DFT results

compound & system & functional & remark & result \\
\hline
α-cristobalite SiO2(101) slab with single (Q3) silanols at a coverage of 4.9 nm⁻² & O atom (in Cl2HOSi; bonded to H and Si; accepting an H bond from O, donating an H bond to O) of the adsorbed product of the step O-SiCl3* + H2O → O-SiCl2(OH)* + HCl (earlier: SiCl4 binds at O-H and loses Cl as HCl), surface concentration Γ = 0.61 nm⁻² & r2SCAN on r2SCAN+rVV10 geometries & the product may have lower forms & Bader charge of O (ground state) -1.48 e; Bader charge of O (with the core hole, counting its charge) -0.86 e; adsorbate's gain of Bader electrons with the core hole (which overstates the charge transfer) 0.13 \\
α-alumina & La on the Al site paired with an O vacancy, charge 0, atom: O with 4 Al at 1.88 to 2.10 Å and 1 La at 2.78 Å, 2.6 Å from the defect & r2SCAN & the vacancy's electrons may be shared out unevenly & Bader charge of O (ground state) -1.67 e; change in the Bader charge of O (from the perfect crystal) 0.00 e \\
surface-hydroxylated m-HfO2(-111) (2.3 OH_t and 2.3 OH_br per nm²) & O atom (bonded to C and Si, and to Hf of the surface) of intact adsorbed SiMe3(OMe), surface concentration Γ = 0.76 nm⁻² & r2SCAN on r2SCAN+rVV10 geometries & at best metastable, as a reacted form is lower & Bader charge of O (ground state) -1.37 e; Bader charge of O (with the core hole, counting its charge) -0.80 e; adsorbate's gain of Bader electrons with the core hole (which overstates the charge transfer) 0.14 \\
clean surface of InGaZnO4 in the amorphous phase & surface O atom (bonded to Ga and Zn; accepting an H bond from N; 0.2 Å below the adsorbate-free surface's top heavy atom) beside intact adsorbed SiMe3(NHSiMe3), surface concentration Γ = 0.86 nm⁻² & r2SCAN on r2SCAN+rVV10 geometries & one small patch, and a learned potential made the glass; a bond of the surface opens & Bader charge of O (ground state) -1.25 e; Bader charge of O (with the core hole, counting its charge) -0.75 e \\
baddeleyite (zirconia) & Bi on the Zr site, charge +1, atom: O with 1 Bi at 2.14 Å and 3 Zr at 2.21 to 2.31 Å, 2.1 Å from the defect & r2SCAN & - & Bader charge of O (ground state) -1.25 e; change in the Bader charge of O (from the perfect crystal) 0.11 e \\